First-principles data

- CaFeCuC (P4/nmm): DFT (r2SCAN) mean Bader charge (Ca) 1.35 e, mean Bader charge (Fe) 0.57 e, mean Bader charge (Cu) -0.56 e, mean Bader charge (C) -1.37 e
- Y2Co2Zn15 (R-3m): DFT (r2SCAN) mean Bader charge (Y) 1.65 e, mean Bader charge (Co) -0.18 e, mean Bader charge (Zn) -0.20 e
- C₆H₈F₅NS (P1̄): r²SCAN+rVV10 mean Bader charge (C) 0.17 e, mean Bader charge (H) 0.16 e, mean Bader charge (N) -1.38 e, mean Bader charge (S) 2.44 e, mean Bader charge (F) -0.67 e
- Ca₂Bi₂O₂S₃ (C2/m): DFT (r2SCAN) mean Bader charge (Ca) 1.58 e, mean Bader charge (Bi) 1.50 e, mean Bader charge (O) -1.36 e, mean Bader charge (S) -1.15 e